[HSE06] m-zirconia, Mn_Zr defect, μ_tot(q = 0) = 3 μB, μ_tot(q = -1) = 4 μB: acceptor ionization energy (0/-) = 1.88 eV, E_CBM - E(0/-) = 3.41 eV
[r2SCAN+rVV10] SiO2 on Si0.75Ge0.25(001) strained to Si, Si dangling bond (backed by two Si and one Ge, a model of the Pb1 centre) near the interface, 1.0 Å into the Si0.75Ge0.25 from interface 1, total charge 0, reaction: Si• + H2S → Si-SH + H (remark: one path at one site in one model; an end point may not be fully relaxed; not checked against measurements): forward activation energy = 1.71 eV
[ωB97M-V/SMD//B3LYP-D4] hydrolysis of the Sn–O bond in the SnO2 cluster model SnF3-OSn(OH)3 by H2O in aqueous solution, hydrolysis in pure H₂O, 3 explicit waters in addition to the reactants (remark: this method missed its lab check; includes the metal's uptake of water; the metal may hold too few waters; forms with a further bridge, which can be much lower, were left out): ΔE_elec of the reactant complex vs. separated reactants = -246.0 kJ mol⁻¹, electronic activation energy ΔE‡ for breaking the Sn–O bond, referenced to infinitely separated reactants = -183.0 kJ mol⁻¹, E_elec(PC) rel. to isolated reactants = -212.7 kJ mol⁻¹
[binary-encounter-Bethe (BEB) theory on G0W0 levels//ωB97X-D3(BJ)] gaseous HfCl3(SMe), name: trichloro(methanethiolato)hafnium (remark: not checked against measurements): total EI cross section (70 eV) = 20.9 Å², total EI cross section (100 eV) = 20.0 Å², total EI cross section (200 eV) = 15.4 Å², total EI cross section (500 eV) = 8.78 Å², total EI cross section (1000 eV) = 5.26 Å²
[r2SCAN] W on Ga's site near the interface of amorphous HfO2 on amorphous InGa3Zn2O8, 0.9 Å into the amorphous InGa3Zn2O8 from interface 2, at a site bonded to 4 O (remark: one site in one model; one charge is only metastable; the glass itself may hold the carrier; includes a wider rearrangement of the stack): (+2/+1) charge transition level above the a-InGa3Zn2O8 VBM = 2.62 eV, (+2/0) charge transition level above the a-InGa3Zn2O8 VBM = 2.52 eV
[r2SCAN+rVV10] RuO4/rutile SnO2(110), hydroxylated (terminal OH: 4.7 nm⁻², bridging OH: 4.7 nm⁻²), adsorbed without dissociation, 0.78/nm²: Q_Bader(adsorbate), net = -0.04 e, vacuum energy level shift on adsorption = 0.07 eV
[transition-state theory with Eckart tunneling on r2SCAN-D4//ωB97X-D3(BJ)] the gas-phase abstraction Sn(CH3)4 + H → Sn(CH2)(CH3)3 + H2: log₁₀ of the rate coefficient in cm³ molecule⁻¹ s⁻¹ at 100 °C in the high-pressure limit = -11.4, log₁₀ of the rate coefficient in cm³ molecule⁻¹ s⁻¹ at 200 °C in the high-pressure limit = -11.1, log₁₀ of the rate coefficient in cm³ molecule⁻¹ s⁻¹ at 300 °C in the high-pressure limit = -10.9, log₁₀ of the rate coefficient in cm³ molecule⁻¹ s⁻¹ at 400 °C in the high-pressure limit = -10.7
[r2SCAN on HSE06 geometries] 4H-SiC (space group P63mc), Ru on Si's site, 4H polytype, charge +1, spin 1/2, on the hexagonal site of Si, about C1 symmetry, nucleus: C with 3 Si at 1.90 to 1.91 Å and 1 Ru at 1.95 Å, 1.95 Å from the atom with the most spin, mean of 3 alike (remark: sensitive to the k-mesh; in a test radical the isotropic part was over 25% off the all-electron value): isotropic HFCC for ¹³C = -5.68 MHz, b(¹³C) (where A∥ = a + 2b) = 3.99 MHz